1. protactinium titanium oxide PaTi₂O₂ (Cmmm): DFT-r2SCAN net magnetization 0.00 μB per atom
2. ZnMn4Fe2O7 (C2): r2SCAN+U net magnetization 0.00 μB per atom
3. vanadium tungsten oxide VWO₄ (C2/m): r2SCAN+U net magnetization 0.00 μB per atom
4. Th3P4-type La₃Se₄: DFT-PBE net magnetization 0.00 μB per atom
5. PbLu2F8 (P21/m): DFT-HSE06 net magnetization 0.00 μB per atom
6. Cs₃ThO₃I (P6₃/m): DFT-r2SCAN net magnetization 0.00 μB per atom
7. LaO₂H (I4/mcm): r2SCAN+rVV10 net magnetization 0.00 μB per atom
8. U-Mo compound U₂Mo (I4/mmm): DFT-PBE net magnetization 0.00 μB per atom